Calculated properties

* Ag7Cu2 in C2/m: PET-MAD-S 1.6 (machine-learned potential) volume per atom 16.1 Å3/atom